La6IrO12 (space group R-3), +2.4% uniaxial strain along [0001] by HSE06 hybrid DFT (remark: without LO-TO splitting) -> highest optical phonon frequency at Γ 690 cm^-1